Calculated properties

(cyclopentadienyl)tris(dimethylamido)hafnium adsorbed on a full inhibitor layer of benzotriazole (bound by benzotriazole → C6H5N3*; 1.9 per nm²) on bare (0001) face of ruthenium (simulation cell cross-section 1.57 nm²) was studied in optB88-vdW//r2SCAN+rVV10 (remark: not checked against measurements), where its molecular adsorption energy (negative if bound) equals -1.26 eV.

Within optB88-vdW//r2SCAN+rVV10, (dimethylamino)dimethyl(3,3,3-trifluoropropyl)silane adsorbed on a-HfO2 with an OH site density of 6.7 sites/nm² (simulation cell cross-section 1.19 nm²) (remark: not checked against measurements; one patch of a glass that a learned potential made) is found to have a molecular adsorption energy (negative if bound) of -1.43 eV.

Within optB88-vdW//r2SCAN+rVV10, bis(cyclopentadienyl)dimethylhafnium adsorbed on a full inhibitor layer of 3-hexyne (bound by hexyne → C6H9* + ½ H2; 2.7 per nm²), less one molecule per cell, on bare (111) face of copper (simulation cell cross-section 1.48 nm²) (remark: not checked against measurements) is found to have a molecular adsorption energy (negative if bound) of -1.16 eV.

Within optB88-vdW//r2SCAN+rVV10, MoCl5 adsorbed on (111)-oriented TiN terminated by a full monolayer of fluorine instead of the next plane of nitrogen (simulation cell cross-section 0.93 nm²) (remark: not checked against measurements) is found to have a molecular adsorption energy (negative if bound) of -0.76 eV.

Within optB88-vdW//r2SCAN+rVV10, MoO2Cl2 adsorbed on a full inhibitor layer of (dimethylamino)trimethylsilane (bound by SiMe3(NMe2) → SiC3H9* + C2H6N*; 1.2 per nm²) on tungsten (110) surface with an ordered (2×1) oxygen adlayer in three-fold hollows at half-monolayer coverage (simulation cell cross-section 1.70 nm²) (remark: not checked against measurements) is found to have a molecular adsorption energy (negative if bound) of -1.84 eV.

MoO2Cl2 adsorbed on a full inhibitor layer of (dimethylamino)dimethyl(octyl)silane (bound by SiMe2(nOct)(NMe2) + H* → SiC10H23* + C2H7N; 2.8 per nm²), less one molecule per cell, on a-SiO2 with an OH site density of 4.1 sites/nm² (simulation cell cross-section 1.45 nm²) was studied in optB88-vdW//r2SCAN+rVV10 (remark: not checked against measurements; one patch of a glass that a learned potential made; the reference layer relaxed to a lower form; the slab has a lower form), where its molecular adsorption energy (negative if bound) equals -0.73 eV.

Within RPBE//r2SCAN+rVV10, butanethiol adsorbed on clean c-TaN(100), distorted (simulation cell cross-section 1.54 nm²) (remark: not checked against measurements; a structure isn't fully relaxed; its electronic state is in doubt; the ideal slab's distortion is peculiar to this cell) is found to have a molecular adsorption energy (negative if bound) of 0.00 eV.

MoO2Cl2 adsorbed on a full inhibitor layer of aniline (bound by aniline → C6H6N* + ½ H2; 3.9 per nm²) on molybdenum (110) surface with an ordered (2×1) oxygen adlayer in three-fold hollows at half-monolayer coverage (simulation cell cross-section 1.82 nm²) was studied in optB88-vdW//r2SCAN+rVV10 (remark: not checked against measurements), where its molecular adsorption energy (negative if bound) equals -0.62 eV.

Tricarbonyl(cycloheptatriene)molybdenum adsorbed on amorphous WO3 with 4.1 OH per nm² (a model of tungsten's native oxide) (1.46 nm² cell) was studied in rev-vdW-DF2//r2SCAN+rVV10 (remark: not checked against measurements; one patch of a glass that a learned potential made), where its molecular adsorption energy (negative if bound) equals -0.80 eV.

Within optB88-vdW//r2SCAN+rVV10, tetrakis(dimethylamido)hafnium adsorbed on a full inhibitor layer of (dimethylamino)trimethylsilane (bound by SiMe3(NMe2) + H* → SiC3H9* + C2H7N; 3.4 per nm²), less one molecule per cell, on Si(100)-(2×1), with one OH and one H on each dimer, and every OH on the same side of the row (1.18 nm² cell) (remark: not checked against measurements) is found to have a molecular adsorption energy (negative if bound) of -1.14 eV.